Simulation summary

According to r2SCAN, a Ga atom (bonded to 5 O; to 4 O without the defect; 3.88 Å from the defect) at an O vacancy holding one H (charge -1; as H on metal; the missing O was bonded to 1 In, 2 Ga and 1 Zn; nearest metals Zn at 1.5 Å, Ga at 1.8 Å, Ga at 2.1 Å, Zn at 2.6 Å and In at 3.6 Å) in a-In–Ga–Zn–O with cation ratio In:Ga:Zn = 2:3:1 (remark: such values missed their lab check; a learned potential made the glass; metals trap two of the electrons, and in HSE06 such forms are almost never as stable as charge +1) has a quadrupole coupling C_Q of ⁷¹Ga of -12.0 MHz and a field-gradient asymmetry η of 0.52.

According to LAK on r²SCAN geometries, a Ga atom (bonded to 4 O at 1.82 to 1.90 Å) in low-density amorphous structure of InGaZnO4 at 5.24 grams per cubic centimetre (undefected host, quenched structure no. 4) (remark: such values missed their lab check; a learned potential made the glass; the sign means little, as η is near 1) has a quadrupole coupling C_Q of ⁷¹Ga of -9.3 MHz.

At the r2SCAN level, a Ga atom (neighbours O at 1.80, 1.85, 1.88 and 1.89 Å; nearest metal In at 2.96 Å; 2.99 Å from the defect) at an O vacancy (charge +2; the missing O was bonded to 2 In and 1 Ga; nearest metals In at 2.4 Å, In at 2.5 Å, Ga at 3.0 Å, In at 3.2 Å and Ga at 3.4 Å) in a-InGaO (In:Ga = 3:1) (remark: such values missed their lab check; a learned potential made the glass) shows a quadrupole coupling C_Q of ⁷¹Ga of 29.0 MHz and a field-gradient asymmetry η of 0.48.

According to LAK on r²SCAN geometries, a Ga atom (bonded to 4 O at 1.83 to 1.86 Å) (the higher in coupling of 2 such) in a-GaZnO (Ga:Zn = 5:1) (undefected host, quenched structure no. 2) (remark: such values missed their lab check; a learned potential made the glass) has a quadrupole coupling C_Q of ⁷¹Ga of 26.9 MHz.

At the LAK on r²SCAN geometries level, a Ga atom (neighbours O at 1.92, 1.94, 1.98 and 2.02 Å; H at 1.58 Å; nearest metal Ga at 3.00 Å; 1.58 Å from the defect) at interstitial H (charge -1; as H on metal; nearest metals Ga at 1.6 Å, Ga at 2.5 Å, Ga at 2.6 Å, Ga at 2.8 Å and Ga at 3.7 Å) in amorphous form of Ga2O3 (remark: such values missed their lab check; a learned potential made the glass; usually not the lowest form at this charge; includes a lasting rearrangement of the glass) shows a quadrupole coupling C_Q of ⁷¹Ga of -34.5 MHz and a field-gradient asymmetry η of 0.59.

According to r2SCAN, a Ga atom (bonded to 5 O at 1.86 to 2.06 Å) in a-In–Ga–Zn–O with cation ratio In:Ga:Zn = 3:1:2 (undefected host, quenched structure no. 3) (remark: such values missed their lab check; a learned potential made the glass) has a quadrupole coupling C_Q of ⁷¹Ga of -17.4 MHz and a field-gradient asymmetry η of 0.60.

At the r2SCAN level, a Ga atom (bonded to 4 O; 3.46 Å from the defect) at an O vacancy holding one H (charge +1; as H on metal; the missing O was bonded to 2 In and 2 Zn; nearest metals Zn at 1.8 Å, Zn at 2.0 Å, In at 2.3 Å, In at 2.6 Å and Ga at 3.4 Å) in amorphous In-Ga-Zn oxide (In:Ga:Zn = 2:1:1) (remark: such values missed their lab check; a learned potential made the glass) shows a quadrupole coupling C_Q of ⁷¹Ga of 18.3 MHz and a field-gradient asymmetry η of 0.23.

According to r²SCAN with semicore states, a Ga atom (bonded to 4 O at 1.80 to 1.86 Å) (the lower in coupling of 2 such) in a-GaZnO (Ga:Zn = 1:1) (undefected host, quenched structure no. 1) (remark: such values missed their lab check; a learned potential made the glass) has a quadrupole coupling C_Q of ⁷¹Ga of -19.8 MHz.

At the LAK on r²SCAN geometries level, a Ga atom (bonded to 4 O; 3.21 Å from the defect) at interstitial H (charge -1; as H on metal; nearest metals Zn at 1.7 Å, In at 1.8 Å, Zn at 2.6 Å, Zn at 3.1 Å and Ga at 3.2 Å) in a-In–Ga–Zn–O with cation ratio In:Ga:Zn = 5:1:3 (remark: such values missed their lab check; a learned potential made the glass; usually not the lowest form at this charge) shows a quadrupole coupling C_Q of ⁷¹Ga of 12.1 MHz.

According to LAK on r²SCAN geometries, a Ga atom (bonded to 4 O at 1.81 to 1.90 Å) (the higher in coupling of 2 such) in a-In–Ga–Zn–O with cation ratio In:Ga:Zn = 1:3:2 (undefected host, quenched structure no. 2) (remark: such values missed their lab check; a learned potential made the glass) has a quadrupole coupling C_Q of ⁷¹Ga of -7.7 MHz.

At the LAK on r²SCAN geometries level, a Ga atom (bonded to 4 O; 3.85 Å from the defect) at an O vacancy holding two H (charge +2; as one H on metal and a hydroxyl; the missing O was bonded to 2 In, 1 Ga and 1 Zn; nearest metals Zn at 2.0 Å, Ga at 2.1 Å, In at 2.5 Å, In at 2.9 Å and Ga at 3.2 Å) in a-In–Ga–Zn–O with cation ratio In:Ga:Zn = 1:2:1 (remark: such values missed their lab check; a learned potential made the glass; the sign means little, as η is near 1) shows a quadrupole coupling C_Q of ⁷¹Ga of 17.6 MHz.

According to LAK on r²SCAN geometries, a Ga atom (bonded to 5 O at 1.87 to 1.99 Å) in a-In–Ga–Zn–O with cation ratio In:Ga:Zn = 4:2:3 (undefected host, quenched structure no. 6) (remark: such values missed their lab check; a learned potential made the glass) has a quadrupole coupling C_Q of ⁷¹Ga of 14.3 MHz.

At the LAK on r²SCAN geometries level, a Ga atom (bonded to 4 O; 2.95 Å from the defect) at an O vacancy holding two H (charge +2; as one H on metal and a hydroxyl; the missing O was bonded to 1 In and 2 Ga; nearest metals Ga at 1.6 Å, In at 2.1 Å, Ga at 2.7 Å, Ga at 3.0 Å and In at 3.2 Å) in a-InGaO (In:Ga = 1:1) (remark: such values missed their lab check; a learned potential made the glass) shows a quadrupole coupling C_Q of ⁷¹Ga of 9.1 MHz.

According to LAK on r²SCAN geometries, a Ga atom (bonded to 4 O at 1.85 to 1.94 Å) in a-In–Ga–Zn–O with cation ratio In:Ga:Zn = 1:1:2 (undefected host, quenched structure no. 1) (remark: such values missed their lab check; a learned potential made the glass) has a quadrupole coupling C_Q of ⁷¹Ga of 15.2 MHz.

At the r²SCAN with semicore states level, a Ga atom (bonded to 5 O at 1.83 to 2.19 Å) in a-InGaO (In:Ga = 1:2) (undefected host, quenched structure no. 1) (remark: such values missed their lab check; a learned potential made the glass) shows a quadrupole coupling C_Q of ⁷¹Ga of 14.6 MHz.

According to HSE06 on r²SCAN geometries, a Ga atom (bonded to 4 O at 1.80 to 1.89 Å) (the lower in coupling of 2 such) in a-In–Ga–Zn–O with cation ratio In:Ga:Zn = 1:3:6 (undefected host, quenched structure no. 2) (remark: such values missed their lab check; a learned potential made the glass) has a quadrupole coupling C_Q of ⁷¹Ga of -10.3 MHz.

According to HSE06 on r²SCAN geometries, a Ga atom (bonded to 5 O; 3.84 Å from the defect) at an O vacancy holding two H (charge +2; as one H on metal and a hydroxyl; the missing O was bonded to 3 Ga; nearest metals Ga at 1.6 Å, Ga at 2.0 Å, Ga at 2.3 Å, Zn at 3.1 Å and Ga at 3.2 Å) in amorphous Ga-Zn oxide (Ga:Zn = 2:1) (remark: such values missed their lab check; a learned potential made the glass) has a quadrupole coupling C_Q of ⁷¹Ga of -19.7 MHz.